Computed values

With HSE06+D3(BJ), we obtain for monoclinic Hf2Zr2S5Te3 in Pm, monoclinic a density of states within about 0.4 eV of the Fermi level of 0.111 states/eV per atom. Calculations on tetragonal ZrIn2Ga in P4/mmm, tetragonal with HSE06 yield a calculated band gap of 0.00 eV. With HSE06, we obtain for orthorhombic Ga3In2As4Sb in Imm2, orthorhombic a volume of 26.3 Å³ per atom. Calculations on trigonal SrSWO6 in P3, trigonal with PBEsol yield a bulk modulus of 49 GPa. With MACE-MPA-0 (machine-learned potential), we obtain for orthorhombic TaNb5 in Cmmm, orthorhombic a formation energy of 0.00 eV per atom. Calculations on tetragonal Si7C in P-4m2, tetragonal with M06-SX (remark: doubtful) yield a calculated band gap of 0.21 eV. Calculations on tetragonal RbNa2CuO2 in I4mm, tetragonal with r2SCAN yield a calculated band gap of 2.03 eV. Calculations on rhombohedral cadmium metastannate in R-3c, rhombohedral with r2SCAN yield an electron effective mass of 0.18 electron masses. With PBEsol, we obtain for orthorhombic Mo5Pt3 in Cmmm, orthorhombic (remark: without LO-TO splitting) a highest zone-center phonon of 239 cm⁻¹. Calculations on tetragonal Ga4NP2As in I-42m, tetragonal with HSE06 yield a calculated band gap of 1.51 eV. Calculations on hexagonal AgZr3 in P-6m2, hexagonal with HISS+SOC yield a density of states within about 0.2 eV of the Fermi level of 0.839 states/eV per atom and a mean Fermi velocity of 3.551 10⁵ m/s. Calculations on triclinic CaReBr5Cl in P1, triclinic with r2SCAN+rVV10 (remark: not the ground state; doubtful) yield an electron effective mass of 1.66 electron masses. With HSE06, we obtain for ferroelectric lithium metatantalate (biaxial ε∥ = +1.6%, (10-10) plane) a calculated smallest direct gap of 5.316 eV. In experiments on unstrained LiTaO3 (R3c), the smallest direct gap is 4.9 eV (298 K). Calculations on orthorhombic Ta4NbMo2 in Cmmm, orthorhombic with r2SCAN yield a volume of 17.8 Å³ per atom. With r2SCAN, we obtain for rhombohedral Ag3TaSSe3 in R3m, rhombohedral (biaxial ε∥ = -0.75%, (0001) plane) an energy relative to the unstrained cell of 0.284 meV/atom and a mean in-plane stress, positive in tension of -0.206 GPa. Calculations on rhombohedral Sn6Si3Ge in R3m, rhombohedral (-1% uniaxial strain parallel to [11-20]) with MACE-MPA-0 (machine-learned potential) (remark: without LO-TO splitting) yield a highest zone-center phonon of 301 cm⁻¹. Calculations on tetragonal Nb5Ru3 in P4/mmm, tetragonal with r2SCAN yield a density of states within about 0.2 eV of the Fermi level of 1.101 states/eV per atom. With r2SCAN, we obtain for triclinic Zn3As2O8 in P-1, triclinic a lowest optical phonon at the zone centre (negative if imaginary) of 17.93 cm⁻¹. Calculations on ZnGa2STe2Se in P1 with PBEsol yield an electron effective mass of 0.21 electron masses. Calculations on monoclinic Au4PdIn in C2/m, monoclinic with LDA yield a formation energy of -0.17 eV per atom. Calculations on orthorhombic RbAgGaF5 in Pmmm, orthorhombic with LDA yield a formation energy of -2.37 eV per atom. Calculations on cubic CaMg3 in Fm-3m, cubic with SCAN yield a density of states within about 0.2 eV of the Fermi level of 0.539 states/eV per atom and a mean Fermi velocity of 6.628 10⁵ m/s. Calculations on Ca2Rh3Zn in R-3m with rVV10 yield a density of states within about 0.2 eV of the Fermi level of 0.918 states/eV per atom. With PET-OMAD-S (machine-learned potential), we obtain for tetragonal Cu2InGaS4 in I-4, tetragonal a bulk modulus of 77 GPa. Calculations on monoclinic distrontium silicate in P21/m, monoclinic with r2SCAN yield a formation energy of -3.23 eV per atom. Experimentally, Sr2SiO4 (orthorhombic, Pnma) has a formation enthalpy of -2305 kJ/mol (298 K). Calculations on tetragonal Pd5In in P4/mmm, tetragonal with r2SCAN+SOC yield a formation energy of -0.24 eV per atom. Calculations on cubic MgScAg4 in F-43m, cubic with HSE06 yield a highest zone-centre vibration of the computed cell of 251.2 cm⁻¹, a Poisson's ratio (Hill average) of 0.302, a longitudinal speed of sound in a polycrystal of 4.287 km/s, a transverse speed of sound in a polycrystal of 2.284 km/s and an elastic Debye temperature of 281.8 K. Calculations on tetragonal Mg3YAu4 in P4/mmm, tetragonal with PBEsol yield a density of states within about 0.2 eV of the Fermi level of 0.417 states/eV per atom. With AM05, we obtain for HfSn2 in Cmcm (-1.5% biaxial strain in the (001) plane) a density of states within about 0.2 eV of the Fermi level of 0.366 states/eV per atom, an energy relative to the unstrained cell of 4.264 meV/atom and a mean in-plane stress, positive in tension of -2.105 GPa. With PBEsol, we obtain for CsRbK2Br4 in P2/m a volume of 39.1 Å³ per atom. With r2SCAN, we obtain for rhombohedral Cd4PbSTe4 in R3m, rhombohedral a density of 5.668 g/cm³, a mean distance to the nearest neighbour of 2.778 Å, a lattice constant a of 4.543 Å, a lattice constant c of 58.98 Å and a mean distance from the Pb site to its 4 nearest neighbours of 3.138 Å. With PET-MAD-S 1.6 (machine-learned potential), we obtain for Pb2SeTe in Pmm2 a volume of 33.1 Å³ per atom.